K$_{2}$PbHfSe$_{4}$ (space group P2/m) was studied in r2SCAN, where its S-wave velocity of the polycrystalline material equals 2.079 km s⁻¹ and its elastic-constant Debye temperature T$_{D}$ equals 223.8 K. ordered Hf$_{0.25}$Zr$_{0.75}$P (space group P-6m2) was studied in PET-OMAD-S (machine-learned potential), where its S-wave velocity of the polycrystalline material equals 3.324 km s⁻¹ and its elastic-constant Debye temperature T$_{D}$ equals 420.7 K. Au$_{5}$PbGe (space group P4/mmm) was studied in PBEsol (remark: doubtful), where its S-wave velocity of the polycrystalline material equals 0.715 km s⁻¹. ordered Ga$_{0.2}$Al$_{0.8}$P$_{0.4}$As$_{0.6}$ (space group I-4m2) was studied in PBEsol, where its S-wave velocity of the polycrystalline material equals 3.482 km s⁻¹ and its elastic-constant Debye temperature T$_{D}$ equals 412.5 K. LaRuIrAsP (space group C222) was studied in PET-MAD-S 1.6 (machine-learned potential), where its S-wave velocity of the polycrystalline material equals 2.030 km s⁻¹ and its elastic-constant Debye temperature T$_{D}$ equals 255.4 K. Within PBEsol, MnRu$_{5}$Ga$_{4}$ (space group P4/mmm) is found to have a S-wave velocity of the polycrystalline material of 3.232 km s⁻¹ and an elastic-constant Debye temperature T$_{D}$ of 454.4 K. Within PBEsol, CsScSe$_{2}$ (space group C2/c) is found to have a S-wave velocity of the polycrystalline material of 1.293 km s⁻¹ and an elastic-constant Debye temperature T$_{D}$ of 130.2 K. AuSnSb (space group F-43m) was studied in r2SCAN, where its S-wave velocity of the polycrystalline material equals 1.012 km s⁻¹ and its elastic-constant Debye temperature T$_{D}$ equals 115.6 K. Within MACE-MPA-0 (machine-learned potential), Nb$_{3}$TiSi$_{2}$Sn$_{2}$ (space group P-3m1) (20% unlike-species pairs, P-3m1 ordering) is found to have a S-wave velocity of the polycrystalline material of 3.114 km s⁻¹ and an elastic-constant Debye temperature T$_{D}$ of 387.6 K. CeRuSbO (space group P4/nmm) (in the CeRuAsO lattice) was studied in PBEsol, where its S-wave velocity of the polycrystalline material equals 2.568 km s⁻¹ and its elastic-constant Debye temperature T$_{D}$ equals 338.3 K. ordered Cs$_{1.5}$Rb$_{0.5}$Se (space group I-42d) was studied in SevenNet-0+D3(BJ) (machine-learned potential), where its S-wave velocity of the polycrystalline material equals 1.135 km s⁻¹ and its elastic-constant Debye temperature T$_{D}$ equals 104.7 K. Mn$_{3}$Co$_{2}$PtNi$_{2}$ (space group Fmm2) was studied in PBEsol (remark: doubtful), where its S-wave velocity of the polycrystalline material equals 3.178 km s⁻¹ and its elastic-constant Debye temperature T$_{D}$ equals 466.8 K. Within r2SCAN, CaNiSi$_{2}$ (space group Cmmm) is found to have a S-wave velocity of the polycrystalline material of 4.333 km s⁻¹ and an elastic-constant Debye temperature T$_{D}$ of 557.9 K. Within r2SCAN, TiCoGe (space group P-62m) (remark: doubtful: it relaxed to a cell whose proportions differ from the given one's by over 8%) is found to have a S-wave velocity of the polycrystalline material of 3.440 km s⁻¹ and an elastic-constant Debye temperature T$_{D}$ of 475.4 K. InAl4PAs4 (space group Imm2) was studied in r2SCAN, where its S-wave velocity of the polycrystalline material equals 3.274 km s⁻¹ and its elastic-constant Debye temperature T$_{D}$ equals 379.1 K. ZrCrP (space group Pnma) was studied in PBEsol, where its S-wave velocity of the polycrystalline material equals 4.008 km s⁻¹ and its elastic-constant Debye temperature T$_{D}$ equals 544.3 K.